low-cristobalite SiO2 (101) facet terminated by single silanols at 4.9/nm², Cl atom (in Cl3H3MoN2; bonded to Mo; one of 2 alike) of the adsorbed product of the step O-MoCl4* + N2H4 → O-MoCl3(NHNH2)* + HCl (earlier: MoCl5 binds at O-H and loses Cl as HCl), adsorbed at an areal density of 0.61/nm² by r2SCAN ΔSCF on r2SCAN+rVV10 geometries (remark: not checked against measurements; the product may have lower forms) -> core-level Cl 2p3/2 binding-energy shift (relative to Cl bonded to H in gaseous HCl) -2.40 eV, initial-state part of the Cl 2p3/2 shift (relative to Cl bonded to H in gaseous HCl) 0.04 eV, final-state (screening) part of the Cl 2p3/2 shift (relative to Cl bonded to H in gaseous HCl) -2.44 eV
non-crystalline Al2O3 carrying 7.2 fluorine atoms per nm² of surface, Cl atom (bonded to Ti, and to Al of the surface; Cl-Ti 2.37 Å, Cl-surface Al 2.51 Å) of intact adsorbed TiCl4, adsorbed at an areal density of 0.90/nm² by HSE06 ΔSCF on r2SCAN+rVV10 geometries (remark: not checked against measurements; one small patch, and a learned potential made the glass; the surface is metastable, as it has a lower form; partly dissociated, with a bond stretched by over 18%; a bond of the surface opens) -> core-level Cl 2p3/2 binding-energy shift (relative to Cl bonded to Ti in gaseous TiCl4) -0.92 eV
hydroxylated (-111) face of monoclinic-phase HfO2 bearing 2.3 terminal and 2.3 bridging OH groups per square nanometer, Cl atom (bonded to Hf, and to Hf of the surface; accepting an H bond from O; one of 2 alike) of intact adsorbed HfCl4, adsorbed at an areal density of 0.76/nm² by r2SCAN ΔSCF on r2SCAN+rVV10 geometries (remark: not checked against measurements; partly dissociated, with a bond stretched by over 18%; at best metastable, as a reacted form is lower; a bond of the surface opens) -> core-level Cl 2p3/2 binding-energy shift (relative to Cl bonded to Hf in gaseous HfCl4) -2.39 eV, initial-state part of the Cl 2p3/2 shift (relative to Cl bonded to Hf in gaseous HfCl4) -1.05 eV, final-state (screening) part of the Cl 2p3/2 shift (relative to Cl bonded to Hf in gaseous HfCl4) -1.34 eV